Simulation summary

diffusion of the pair of substitutional S and a vacancy on Si sites along the coincidence interface of tetragonal MoSi2(110) with Si-terminated 3C-SiC(111), matched at 4:9 surface cells, rotated by 0.1°, SiC strained by -2% and -2.3%
functional: r2SCAN meta-GGA
remark: this method missed its lab check; an idealized interface
diffusion barrier along [1̄11]: 2.68 eV
E_m in the plane, perpendicular to [1̄11]: 2.68 eV
lowest-direction migration energy relative to bulk: 1.53 eV
migration barrier in the easiest direction minus the bulk's, plus the segregation energy: -0.59 eV

S grain-boundary diffusion in the (112̄4)[11̄00] symmetric tilt GB of HCP Ru
functional: r2SCAN meta-GGA
remark: this method missed its lab check
E_a along [11̄00], with any defect formation energy included: 2.05 eV
E_a along [224̄3̄], with any defect formation energy included: 1.96 eV